Simulation summary

Q: What does r2SCAN+rVV10 give for ZrCo₃Si₂ (C2/m)?
A: The total magnetic moment per atom is 0.00 μ_B/atom.

Q: What does r2SCAN+D4 give for Sb₂Cl₇F₃ (C2)?
A: The E_f is -1.37 eV/atom.

Q: What does r2SCAN+rVV10 give for In₂BiP (I4̄2d)?
A: The E_f is -0.16 eV/atom.

Task: estimate the r2SCAN, from the optical spectrum result for pyrochlore Y₂Mo₂O₇.
Answer: free-carrier plasma energy 1.50 eV

Q: What does r2SCAN give for Rh₃CuAl₂ (P4/mmm)?
A: The E_f is -0.79 eV/atom.

Q: What does r2SCAN give for the germanium(IV) nitride (101̄0) surface (P31c) (remark: may be polar)?
A: The γ_surf is 2.08 J/m^2.

Q: What does r2SCAN give for antiperovskite La₃SnN?
A: The E_f is -1.15 eV/atom.

Q: What does Meep, on r2SCAN give for ScAgSn (Ima2)?
A: The wire grid polarizer contrast ratio at 365 nm is 28.8 dB and the wire-grid polarizer transmittance at 365 nm is 66 %.

Q: What does r2SCAN give for Rb₃GdBr₆ (C2/c) (remark: the magnetic order is undecided)?
A: The highest magnetic moment on any atom is 6.97 μB, the Js is 0.21 T and the energy by which FM order is favored over the best competing order is 0.0 meV per magnetic atom.

Q: What does r2SCAN+rVV10 give for Sr₃Ge₂P₄ (P2₁/c)?
A: The modulus of rigidity (G) is 38 GPa and the tensile modulus is 92 GPa.

Q: What does r2SCAN give for YWC₂ (Pnma)?
A: The photon-energy span of the hyperbolic band is 0.00 eV, the CIE 1976 a,b chroma is 3, the CIE L* is 74.1, the red–green coordinate a* is 1, the CIELAB yellow-blue coordinate b* is 3 and the minimum plasma energy over polarizations is 2.40 eV.

Task: estimate the LDA result for the HfMoSb₄ (401̄) surface (Cm).
Answer: γ_surf 1.12 J/m^2

Task: estimate the r2SCAN+rVV10 result for InGeBi (Pnma).
Answer: total magnetic moment per atom 0.00 μ_B/atom

Q: What does derived from AMSET without the carriers' screening of phonons (r2SCAN's bands fitted to HSE06's, with spin-orbit coupling), and from the phonons' Boltzmann equation (r2SCAN) give for K₂Mg₃SiP₄ (Ibam) (temperature: 300)?
A: The p-type zT_max at 900 K with κ_lat extrapolated from 300 K is 0.437.

Q: What does r2SCAN give for Ta5GeB2 (I4/mcm)?
A: The average volume per atom is 14.2 A^3/atom.

Task: estimate the r2SCAN result for AgZn₂GaS₄ (I4̄).
Answer: volumetric mass density 4.42 g/cm^3, energy above the lowest-energy combination of other phases 22 meV per atom and atomisation energy per atom 3.33 eV/atom

Q: What does AMSET, without screening, in r2SCAN with spin-orbit coupling give for Al₂Te₂Se (Cc) (temperature: 600, carriers: electrons, doping: 19)?
A: The μe (AMSET, 600 K) is 15 cm²/Vs, the Seebeck coefficient calculated with AMSET at 600 K and an electron concentration of 10¹⁹ cm⁻³ is -510 uV/K and the maximum n-type power factor at 600 K (AMSET) is 28.1 μW/(cm K²).

Q: What does HSE06, with r2SCAN's spin-orbit correction give for BaZn2O3 (Cmc21) (wavelength: 193, thickness: 2000, diameter: 80, bias: 5, gap: HSE06, bands: semilocal)?
A: The calculated photodiode band gap is 3.53 eV.

Q: What does anisotropic Eliashberg theory in r2SCAN give for Zr5Si3N (P63/mcm)?
A: The superconducting transition temperature from anisotropic Eliashberg theory in r2SCAN, including any correction for spin-orbit coupling is 0.6 K.

Task: estimate the r2SCAN result for In4PbBi3 (I4/mcm).
Answer: rms electron velocity at the Fermi level 6.22 10⁵ m/s, plasma energy along the a direction 4.38 eV, b-axis plasma energy ħω_p 4.38 eV and c-axis plasma frequency 2.38 eV

Q: What does r2SCAN give for Ta2Mo2C3 (C2/m)?
A: The average volume per atom is 11.9 A^3/atom.

Q: What does r2SCAN's bands fitted to HSE06's (with spin-orbit coupling) give for Bi₄In₂S₉ (P3̄c1)?
A: The HSE06 band gap of the underlying bands, including spin–orbit coupling is 0.85 eV.

Task: estimate the r2SCAN+rVV10 result for the (10-14) surface of RbIrS2 (R-3m).
Answer: γ_surf 0.68 J/m^2

Q: What does HSE06+D3 give for SbAsSe3 (Pnma)?
A: The calculated band-gap energy is 0.93 eV.

Q: What does HSE06 give for BaCa2(CO3)2F2 (Cmcm)?
A: The electronic dielectric constant is 2.47, the lowest optical phonon frequency ω_opt(Γ) is 66 cm⁻¹ and the maximum zone-center phonon frequency with LO-TO splitting is 1626 cm⁻¹.

Task: estimate the r2SCAN+rVV10 result for TaMo₅ (C2/m).
Answer: volumetric mass density 11.53 g/cm^3, energy above the lowest-energy combination of other phases 4 meV per atom, atomisation energy per atom 6.49 eV/atom and D(EF) 0.47 per eV per atom

Task: estimate the r2SCAN+rVV10 result for In₄SnTe₇ (Pmn2₁).
Answer: E_f -0.36 eV/atom

Q: What does HSE06 give for indium(III) phosphate (Pnma)?
A: The low-frequency dielectric constant is 9.4.

Task: estimate the r2SCAN result for the NaHg₇ (110) surface (Fm3̄m).
Answer: γ_surf 0.28 J/m^2

Task: estimate the r2SCAN+DMFT at 600 K with no U on the anions result for VReO₄ (Cmmm) (double counting: following, bands: r2scan, kelvin: 600, wavelength: 633).
Answer: band gap in the paramagnetic state (DMFT optics) 0.0 eV, DMFT-calculated reflectivity R at λ = 633 nm 55 %, DMFT absorption coefficient at 633 nm 40.7 per μm, DMFT optical conductivity integrated up to 0.5 eV, normalized to the band-structure value 72 %, α_sol (flat metal surface, DMFT) 46 % and light transmittance τv (10 nm film, DMFT) 77.9 %

Task: estimate the r2SCAN with the coupling to phonons result for Ho4S3 (R-3m).
Answer: electronic heat capacity coefficient γel (r2SCAN functional) 7.26 mJ/(mol K²)

Q: What does r2SCAN give for FeNi₇ (Fm3̄m)?
A: The E_f is -0.05 eV/atom.